First-principles data

The (103) surface of MgAl2SiN4 (I-42m) was studied in r2SCAN meta-GGA, where its surface energy γ equals 2.90 J/m^2.

the NaMg<sub>2</sub>GaTe<sub>4</sub> (010) surface (Pc) was studied in r²SCAN+rVV10, where its surface energy γ equals 0.30 J/m^2.

The (0001) surface of Hf (P6/mmm) was studied in r2SCAN meta-GGA, where its surface energy γ equals 2.21 J/m^2.

Within r2SCAN meta-GGA, the BaCdSe<sub>2</sub> (101) surface (Pnma) is found to have a surface energy γ of 0.43 J/m^2.

Within r2SCAN meta-GGA, the (110) surface of GaAlP2 (I-42d) is found to have a surface energy γ of 0.98 J/m^2.

the HgGaF<sub>5</sub> (110) surface (C2/c) was studied in r²SCAN+rVV10 (remark: perhaps lowered by a distortion), where its surface energy γ equals 0.51 J/m^2.

Within r2SCAN meta-GGA, the LiCa<sub>2</sub>AlSi<sub>2</sub> (102) surface (Pmc2<sub>1</sub>) is found to have a surface energy γ of 0.89 J/m^2.

the InGa<sub>4</sub>Sb<sub>5</sub> (100) surface (Imm2) was studied in r2SCAN meta-GGA, where its surface energy γ equals 0.53 J/m^2.

the NiPt<sub>2</sub>Be<sub>3</sub> (11-20) surface (P-3m1) was studied in r2SCAN meta-GGA, where its surface energy γ equals 1.95 J/m^2.

The (021) surface of TaW2Mo (P1) was studied in r2SCAN meta-GGA, where its surface energy γ equals 3.28 J/m^2.

The (130) surface of CuMg5Sn11TaO30 (Cm) was studied in r2SCAN meta-GGA, where its surface energy γ equals 0.89 J/m^2.

the MgRe<sub>2</sub>N<sub>4</sub> (100) surface (Pbcn) was studied in r2SCAN meta-GGA (remark: may be polar), where its surface energy γ equals 2.52 J/m^2.

Within r²SCAN+D4, the B<sub>2</sub>TeO<sub>6</sub> (001) surface (P2<sub>1</sub>/c) is found to have a surface energy γ of 1.18 J/m^2.

the Pb<sub>11</sub>GdSbTe<sub>17</sub> (12-3) surface (P1) was studied in r²SCAN+rVV10 (remark: perhaps lowered by a distortion), where its surface energy γ equals 0.41 J/m^2.

Within r2SCAN meta-GGA, the (001) surface of La3BC2O (Cmcm) is found to have a surface energy γ of 0.94 J/m^2.

the Be<sub>2</sub>SiS<sub>2</sub>Br<sub>4</sub> (130) surface (Ibam) was studied in r2SCAN meta-GGA, where its surface energy γ equals 0.03 J/m^2.

the Cu<sub>5</sub>GaSi<sub>2</sub>Se<sub>8</sub> (001) surface (P1) was studied in r2SCAN meta-GGA, where its surface energy γ equals 0.32 J/m^2.

The (100) surface of TaNi2Ru (P42/mmc) was studied in r2SCAN meta-GGA, where its surface energy γ equals 2.95 J/m^2.

Within r²SCAN+D4, the (10-14) surface of B3C26N3 (R3m) (remark: may be polar) is found to have a surface energy γ of 1.73 J/m^2.

the RuAuAl<sub>2</sub> (102) surface (P4/mmm) was studied in r2SCAN meta-GGA, where its surface energy γ equals 1.53 J/m^2.

Within r2SCAN meta-GGA, the Ta<sub>2</sub>C (10-14) surface (P3m1) is found to have a surface energy γ of 2.92 J/m^2.

the V<sub>4</sub>SiSb<sub>2</sub> (110) surface (I4/mcm) was studied in DFT (PBEsol), where its surface energy γ equals 1.24 J/m^2.

Within r2SCAN meta-GGA, the NbFeSi<sub>2</sub> (021) surface (Pbam) is found to have a surface energy γ of 2.01 J/m^2.

the Ga<sub>2</sub>GeSiSe<sub>2</sub> (0001) surface (R-3m) was studied in r²SCAN+rVV10, where its surface energy γ equals 0.13 J/m^2.

Within r2SCAN meta-GGA, the YAlO<sub>3</sub> perovskite (012) surface is found to have a surface energy γ of 1.82 J/m^2.

Within r2SCAN meta-GGA, the (10-1) surface of YTa3N6 (P21/m) (remark: may be polar) is found to have a surface energy γ of 1.33 J/m^2.

the Zr<sub>30</sub>Ag<sub>5</sub>In<sub>12</sub>Ga (110) surface (I422) was studied in DFT (PBEsol), where its surface energy γ equals 1.62 J/m^2.

the RhTa<sub>7</sub>Nb<sub>7</sub>TcO<sub>40</sub> (001) surface (Cm) was studied in r2SCAN meta-GGA, where its surface energy γ equals 0.70 J/m^2.

Within r2SCAN meta-GGA, the (100) surface of ScTaC (F-43m) is found to have a surface energy γ of 1.81 J/m^2.

the Ba<sub>10</sub>Ga<sub>4</sub>O (211) surface (I222) was studied in r²SCAN+rVV10 (remark: perhaps lowered by a distortion), where its surface energy γ equals 0.38 J/m^2.

Within r2SCAN meta-GGA, the Ca<sub>4</sub>MgNi (110) surface (F-43m) (spin-unpolarized) is found to have a surface energy γ of 0.64 J/m^2.

the Li<sub>11</sub>CuMo<sub>6</sub>O<sub>24</sub> (10-1) surface (P1) was studied in r2SCAN meta-GGA, where its surface energy γ equals 0.46 J/m^2.